Computed values

1. Si: the Si(001) surface with 1 N, 2 O and 2 H added, structure 76a547: DFT (r2SCAN) energy change from the start -0.88 eV